Simulation summary

Mo(NH₂)(OH)(ad) → Mo(NH)(OH)(ad) + H(ad) on β-Mo₂N(001) (Mo/N-terminated)
functional: harmonic transition-state theory on r2SCAN+rVV10//rev-vdW-DF2
remark: the same calculation in rev-vdW-DF2 missed its lab check on barriers; the program warned about an electronic state
log10 of the forward rate constant in s⁻¹ at 200 °C: 2.8
log10 of the forward rate constant in s⁻¹ at 300 °C: 4.7
log10 of the forward rate constant in s⁻¹ at 400 °C: 6.0
log10 of the reverse rate constant in s⁻¹ at 300 °C, per site at unit coverages: 1.1

dissociation of adsorbed CH₂NH into adsorbed CHNH and H on Mo(321)
functional: harmonic transition-state theory on r2SCAN+rVV10//rev-vdW-DF2
remark: the same calculation in rev-vdW-DF2 missed its lab check on barriers
log10 of the forward rate constant in s⁻¹ at 200 °C: 9.1
log10 of the forward rate constant in s⁻¹ at 300 °C: 9.8
log10 of the forward rate constant in s⁻¹ at 400 °C: 10.3
log10 of the reverse rate constant in s⁻¹ at 300 °C, per site at unit coverages: 3.9
log10 γ at 300 °C, γ = reaction probability per gas-surface collision: 0.0

surface decomposition of WO₂F₂* to WOF₂* + O* on the Si termination of tetragonal-phase WSi₂(112)
functional: harmonic transition-state theory on r2SCAN+rVV10//rev-vdW-DF2
remark: the same calculation in rev-vdW-DF2 missed its lab check on barriers
log10 of the forward rate constant in s⁻¹ at 200 °C: -1.3
log10 of the forward rate constant in s⁻¹ at 300 °C: 1.1
log10 of the forward rate constant in s⁻¹ at 400 °C: 2.8
log10 γ at 300 °C, γ = reaction probability per gas-surface collision: 0.0

CCHC* → CHC* + C* on Ir(211)
functional: harmonic transition-state theory on optB88-vdW//rev-vdW-DF2
remark: the same calculation in rev-vdW-DF2 missed its lab check on barriers
log10 of the forward rate constant in s⁻¹ at 200 °C: 1.2
log10 of the forward rate constant in s⁻¹ at 300 °C: 3.3
log10 of the forward rate constant in s⁻¹ at 400 °C: 4.8
log10 of the reverse rate constant in s⁻¹ at 300 °C, per site at unit coverages: -0.6

elementary step C₂H₂* + * → CHC* + H* on C54-TiSi₂(111) with Si termination
functional: harmonic transition-state theory on RPBE//rev-vdW-DF2
log10 of the forward rate constant in s⁻¹ at 200 °C: -6.1
log10 of the forward rate constant in s⁻¹ at 300 °C: -2.7
log10 of the forward rate constant in s⁻¹ at 400 °C: -0.3
log10 of the reverse rate constant in s⁻¹ at 300 °C, per site at unit coverages: 3.8
log10 γ at 300 °C, γ = reaction probability per gas-surface collision: -4.2

CHCN* dissociation into CH* and CN* on Co(0001)
functional: harmonic transition-state theory on r2SCAN+rVV10//rev-vdW-DF2
remark: the same calculation in rev-vdW-DF2 missed its lab check on barriers
log10 of the forward rate constant in s⁻¹ at 200 °C: 4.1
log10 of the forward rate constant in s⁻¹ at 300 °C: 5.6
log10 of the forward rate constant in s⁻¹ at 400 °C: 6.6
log10 of the reverse rate constant in s⁻¹ at 300 °C, per site at unit coverages: 5.3

dissociation of adsorbed CH₃CNC into adsorbed CH₂CNC and H on Ru(0001)
functional: harmonic transition-state theory on RPBE//rev-vdW-DF2
log10 of the forward rate constant in s⁻¹ at 200 °C: 8.9
log10 of the forward rate constant in s⁻¹ at 300 °C: 9.5
log10 of the forward rate constant in s⁻¹ at 400 °C: 10.0
log10 of the reverse rate constant in s⁻¹ at 300 °C, per site at unit coverages: 8.2

the reaction Ti(NH2)F3* + H* → Ti(NH2)F2* + HF* on N/Ti-terminated TiN(100)
functional: harmonic transition-state theory on optB88-vdW//rev-vdW-DF2
remark: the same calculation in rev-vdW-DF2 missed its lab check on barriers; freeing the products takes more than this barrier; a reactant or product has no intact minimum
log10(kf/s⁻¹) at 200 °C, per site at unit coverages: -11.9
log10(kf/s⁻¹) at 300 °C, per site at unit coverages: -7.4
log10(kf/s⁻¹) at 400 °C, per site at unit coverages: -4.2

SiICH₃* -> SiCH₃* + I* on PtSi(011) with Si termination, in the b < a < c setting
functional: harmonic transition-state theory on RPBE//rev-vdW-DF2
log10 of the forward rate constant in s⁻¹ at 200 °C: 10.5
log10 of the forward rate constant in s⁻¹ at 300 °C: 10.8
log10 of the forward rate constant in s⁻¹ at 400 °C: 11.0
log10 of the reverse rate constant in s⁻¹ at 300 °C, per site at unit coverages: 7.2

the reaction Ti(N(CH3)2)2Cl* + AlH3Cl* → TiH(N(CH3)2)2Cl* + AlH2Cl* on Al-terminated γ-TiAl(110)
functional: harmonic transition-state theory on r2SCAN+rVV10//rev-vdW-DF2
remark: the same calculation in rev-vdW-DF2 missed its lab check on barriers; a bond is so stretched that an adsorbate may be little more than its pieces; the slab's lower magnetic state isn't used
log10(kf/s⁻¹) at 200 °C, per site at unit coverages: 9.3
log10(kf/s⁻¹) at 300 °C, per site at unit coverages: 10.0
log10(kf/s⁻¹) at 400 °C, per site at unit coverages: 10.4
log10 of the reverse rate constant in s⁻¹ at 300 °C, per site at unit coverages: 8.6

splitting of molecularly adsorbed H₂ into 2 H adatoms on the Si-terminated (112) facet of tetragonal-phase MoSi₂
functional: harmonic transition-state theory on RPBE//rev-vdW-DF2
log10 of the forward rate constant in s⁻¹ at 200 °C: 2.2
log10 of the forward rate constant in s⁻¹ at 300 °C: 3.5
log10 of the forward rate constant in s⁻¹ at 400 °C: 4.3
log10 of the reverse rate constant in s⁻¹ at 300 °C, per site at unit coverages: -1.5
log10 γ at 300 °C, γ = reaction probability per gas-surface collision: -8.7

surface reaction cyclo[C(CH₂CH₃)(SiCl₂)CHCHCHCH]* → cyclo[C(CH₂CH₃)(SiCl)CHCHCHCH]* + Cl* over the Si-terminated (111) plane of CoSi₂
functional: harmonic transition-state theory on RPBE//rev-vdW-DF2
log10 of the forward rate constant in s⁻¹ at 200 °C: 12.7
log10 of the forward rate constant in s⁻¹ at 300 °C: 12.9
log10 of the forward rate constant in s⁻¹ at 400 °C: 13.0
log10 of the reverse rate constant in s⁻¹ at 300 °C, per site at unit coverages: 11.2

reaction Al(CH₃CH(CH₂)CH₃)Br₂* → AlBr₂* + CH₃CH(CH₂)CH₃* on Al/Sc-terminated Al₃Sc(111)
functional: harmonic transition-state theory on RPBE//rev-vdW-DF2
log10 of the forward rate constant in s⁻¹ at 200 °C: 1.0
log10 of the forward rate constant in s⁻¹ at 300 °C: 3.0
log10 of the forward rate constant in s⁻¹ at 400 °C: 4.3
log10 of the reverse rate constant in s⁻¹ at 300 °C, per site at unit coverages: 5.9
log10 γ at 300 °C, γ = reaction probability per gas-surface collision: -8.6

the reaction Rh(CH3C(O)CHC(CH2)O)(CO)2* → Rh(CO)2* + CH3C(O)CHC(CH2)O* on Rh(111)
functional: harmonic transition-state theory on r2SCAN+rVV10//rev-vdW-DF2
remark: the same calculation in rev-vdW-DF2 missed its lab check on barriers; DFT didn't follow the whole path; the slab's lower magnetic state isn't used
log10 of the forward rate constant in s⁻¹ at 200 °C: 2.4
log10 of the forward rate constant in s⁻¹ at 300 °C: 4.4
log10 of the forward rate constant in s⁻¹ at 400 °C: 5.8
log10 of the reverse rate constant in s⁻¹ at 300 °C, per site at unit coverages: 6.6

the reaction CH3C(C)CH3* → CH3C(C)CH2* + H* on W(110)
functional: harmonic transition-state theory on optB88-vdW//rev-vdW-DF2
remark: the same calculation in rev-vdW-DF2 missed its lab check on barriers
log10 of the forward rate constant in s⁻¹ at 200 °C: 7.6
log10 of the forward rate constant in s⁻¹ at 300 °C: 8.5
log10 of the forward rate constant in s⁻¹ at 400 °C: 9.1
log10 of the reverse rate constant in s⁻¹ at 300 °C, per site at unit coverages: 3.2

loss of one H atom from adsorbed CH₃NH to the Al/Ir-terminated IrAl(110) surface, leaving CH₂NH* and H*
functional: harmonic transition-state theory on rev-vdW-DF2
remark: this method missed its lab check on barriers
log10 of the forward rate constant in s⁻¹ at 200 °C: 7.1
log10 of the forward rate constant in s⁻¹ at 300 °C: 8.1
log10 of the forward rate constant in s⁻¹ at 400 °C: 8.7
log10 of the reverse rate constant in s⁻¹ at 300 °C, per site at unit coverages: 4.7